Computed values

crystal, symmetry, case, functional, remark, result, lab value
ordered Mg0.75Zn0.25S, "Cmmm, #65", -, PBE+D3, -, average volume per atom 17.2 Å³/atom, -
HfGeSi4N8, "Pm, #6", -2.4% isotropic strain within the (001) plane, PBEsol, -, average volume per atom 11.3 Å³/atom, -
4H-silver, -, +2.4% isotropic strain within the (0001) plane, PET-OMat-S (machine-learned potential), -, "energy difference ΔE with respect to the unstrained lattice 7.502 meV/atom; average in-plane normal stress (+ tensile, − compressive) 2.638 GPa", -
CsRbClI, "P4mm, #99", -3.6% isotropic strain within the (001) plane, PBEsol, -, softest optical mode frequency at q = 0 (negative if unstable) 22.27 1/cm; mean electronic dielectric constant ε_∞ 2.630; zero-frequency electronic refractive index (directional average) 1.622; birefringence Δn (n_e − n_o) -0.037, -
Rb3V3O8, "P-3m1, #164", -, r²SCAN, -, magnetic moment 0.14 μB per atom, -
ordered Sn0.25Ge0.375Si0.375, "P3m1, #156", -, r²SCAN, -, calculated bandgap 0.00 eV, -
KLaSn2O6, "P4/mmm, #123", +1% isotropic strain within the (001) plane, PBE, -, average volume per atom 14.1 Å³/atom, -
WMoSe2Te2, "P-6m2, #187", -, LDA, doubtful, CBM effective mass 0.70 m0, -
BiGaS2Te, "Imm2, #44", -, r²SCAN, -, hole conductivity effective mass (directional harmonic mean) 1.365 m0, -
bismuth arsenate (BiAsO4), "I4_1/a, #88", +1% isotropic strain within the (001) plane, PBE, -, "hole conductivity effective mass (directional harmonic mean) 1.068 m0; energy difference ΔE with respect to the unstrained lattice 1.610 meV/atom; average in-plane normal stress (+ tensile, − compressive) 2.163 GPa", -
CdHgSTe, "P3m1, #156", -, PBE, -, G_Hill 12.28 GPa; aggregate Young's modulus Y (VRH) 33.38 GPa; stiffness matrix element C11 55.29 GPa; stiffness matrix element C12 33.04 GPa; stiffness matrix element C13 27.34 GPa; stiffness matrix element C33 72.03 GPa, -
In6Sb5N, "P31m, #157", -1.2% isotropic strain within the (0001) plane, PBEsol, -, "DOS within ~0.4 eV of E_F 0.110 states/eV per atom; energy difference ΔE with respect to the unstrained lattice 2.989 meV/atom; average in-plane normal stress (+ tensile, − compressive) -1.272 GPa", -
cobalt disilicide (CoSi2), "P6/mmm, #191", -, WC, doubtful: it includes the strain energy of another functional's geometry, formation energy from the elements 0.26 eV/atom, CoSi2 (Fm-3m): formation enthalpy = -24.6 kcal/mol (298 K)
triiron silicide (Fe3Si), "Pm-3m, #221", -, PBE, -, softest optical mode frequency at q = 0 (negative if unstable) 209.5 1/cm, -
CsLiO, "Cmcm, #63", -, MACE-MPA-0 (machine-learned potential), doubtful: it relaxed to a cell whose proportions differ from the given one's by over 8%, formation energy from the elements -1.39 eV/atom, -
In4BP5, "Cm, #8", -1% isotropic strain within the (001) plane, PBE, -, "hole conductivity effective mass (directional harmonic mean) 0.123 m0; energy difference ΔE with respect to the unstrained lattice 1.781 meV/atom; average in-plane normal stress (+ tensile, − compressive) -1.201 GPa", -